Computed values

Crystal & Symmetry & Case & experiment & Theory & Remark & Result \\
\hline
orthorhombic HfZrTi$_{6}$N$_{8}$ & Fmmm & [100]–[010] shear strain: +3% & - & mBEEF & - & density of electronic states g(E) within roughly 0.4 eV on either side of the Fermi level 0.399 states/eV per atom \\
rhombohedral ordered TaTe$_{0.25}$S$_{1.75}$ & R3m & - & - & rev-vdW-DF2 & - & density of electronic states g(E) within roughly 0.4 eV on either side of the Fermi level 0.650 states/eV per atom \\
RhIn3 & P42/mnm & - & - & r²SCAN & - & density of electronic states g(E) within roughly 0.4 eV on either side of the Fermi level 0.308 states/eV per atom \\
rhombohedral Sn$_{2}$Si$_{5}$C$_{4}$Ge$_{3}$ & R3m & - & - & r²SCAN+rVV10 & - & density of electronic states g(E) within roughly 0.4 eV on either side of the Fermi level 0.170 states/eV per atom \\
trigonal Hf$_{10}$Al$_{6}$N & P$\bar{3}$1m & with the lattice vectors of Hf$_{10}$Ga$_{6}$N & - & GGA-PBEsol & - & density of electronic states g(E) within roughly 0.4 eV on either side of the Fermi level 0.744 states/eV per atom \\
tetragonal NiPdAuZn$_{3}$ & I4/mmm & -1.5% equibiaxial strain in (110) & - & r²SCAN & - & density of electronic states g(E) within roughly 0.4 eV on either side of the Fermi level 0.313 states/eV per atom; total energy per atom referenced to zero strain 2.742 meV per atom; average in-plane normal stress (+ tensile, − compressive) -2.054 GPa \\
MoFeSr$_{2}$O$_{6}$ & I4/mmm, no. 139 & - & - & r²SCAN & - & density of electronic states g(E) within roughly 0.4 eV on either side of the Fermi level 0.179 states/eV per atom; spin polarisation of the electronic states near the Fermi level -98.33 %; largest atomic spin magnetic moment 3.918 μB \\
PdCoSi4 & R-3m & - & - & rSCAN & - & density of electronic states g(E) within roughly 0.4 eV on either side of the Fermi level 0.216 states/eV per atom \\
orthorhombic Gd$_{2}$Ni$_{8}$SiGe & Immm & - & - & GGA-PBEsol & - & density of electronic states g(E) within roughly 0.4 eV on either side of the Fermi level 0.643 states/eV per atom; spin polarisation of the electronic states near the Fermi level 1.89 %; largest atomic spin magnetic moment 6.953 μB \\
trigonal InBi$_{4}$Se$_{7}$ & P$\bar{3}$m1 & +2% equibiaxial strain in (0001) & - & r²SCAN+rVV10 & doubtful: the average over energy may be far from the value at the Fermi level itself, and can even change the other way & density of electronic states g(E) within roughly 0.4 eV on either side of the Fermi level 0.245 states/eV per atom \\
orthorhombic In$_{2}$Au$_{4}$BiSb & Amm2 & [010] axis strained uniaxially by +1.6% & - & vdW-DF2 & - & density of electronic states g(E) within roughly 0.4 eV on either side of the Fermi level 0.399 states/eV per atom \\
hexagonal Sc$_{3}$SnO$_{2}$ & P6$_{3}$/mmc & - & - & LDA & - & density of electronic states g(E) within roughly 0.4 eV on either side of the Fermi level 0.488 states/eV per atom \\
hexagonal U$_{2}$Co$_{3}$Si & P6$_{3}$/mmc & - & - & LDA & - & density of electronic states g(E) within roughly 0.4 eV on either side of the Fermi level 1.534 states/eV per atom; largest atomic spin magnetic moment 0.000 μB \\
Ta3HfO8 & P2/c & - & - & HSE & doubtful: the cells may differ in a second way, such as a distortion that only some of them made, so their differences needn't come from the stated change & density of electronic states g(E) within roughly 0.4 eV on either side of the Fermi level 0.360 states/eV per atom \\
monoclinic Co$_{2}$Ag$_{2}$CuNi & C2/m & - & - & GGA-PBEsol & - & density of electronic states g(E) within roughly 0.4 eV on either side of the Fermi level 1.030 states/eV per atom; spin polarisation of the electronic states near the Fermi level -65.74 %; largest atomic spin magnetic moment 1.783 μB \\
trigonal CuZn$_{5}$O$_{6}$ & P3m1 & - & - & LAK & - & density of electronic states g(E) within roughly 0.4 eV on either side of the Fermi level 0.151 states/eV per atom; spin polarisation of the electronic states near the Fermi level -77.59 %; largest atomic spin magnetic moment 0.657 μB \\
orthorhombic TaWMo$_{2}$Se$_{8}$ & Imm2 & - & - & GFN1-xTB (tight binding) & - & density of electronic states g(E) within roughly 0.4 eV on either side of the Fermi level 0.371 states/eV per atom \\
monoclinic InAu$_{2}$Sb & P2$_{1}$/m & P21/m ordering, 40% unlike pairs & - & GGA-PBEsol & doubtful & density of electronic states g(E) within roughly 0.4 eV on either side of the Fermi level 0.380 states/eV per atom; total energy with respect to the Pm-ordered phase 8.205 meV per atom \\
monoclinic NbPt$_{3}$ & P2$_{1}$/m & P = 15 GPa & - & HSE & - & density of electronic states g(E) within roughly 0.4 eV on either side of the Fermi level 0.304 states/eV per atom \\
orthorhombic Ba$_{2}$SrY$_{3}$Ag$_{3}$In$_{3}$ & Imm2 & - & - & LDA & - & density of electronic states g(E) within roughly 0.4 eV on either side of the Fermi level 0.751 states/eV per atom \\
hexagonal NaFeH$_{3}$ & P6$_{3}$/mmc & spin-parallel state & - & GGA-PBEsol & - & density of electronic states g(E) within roughly 0.4 eV on either side of the Fermi level 0.417 states/eV per atom; spin polarisation of the electronic states near the Fermi level -55.54 %; largest atomic spin magnetic moment 1.782 μB \\
monoclinic Ag$_{7}$AuIn$_{2}$Sb & Cm & - & - & HSE & - & density of electronic states g(E) within roughly 0.4 eV on either side of the Fermi level 0.252 states/eV per atom \\
URh2Si2 & Fmmm & - & URh2Si2 (ThCr2Si2 type, I4/mmm): ordered moment 2 μB (for U) & HSE & - & density of electronic states g(E) within roughly 0.4 eV on either side of the Fermi level 0.334 states/eV per atom; largest atomic spin magnetic moment 2.078 μB \\
cubic Zr$_{4}$Ni$_{5}$Pt$_{3}$Sn$_{4}$ & P$\bar{4}$3m & - & - & r²SCAN & - & density of electronic states g(E) within roughly 0.4 eV on either side of the Fermi level 0.552 states/eV per atom \\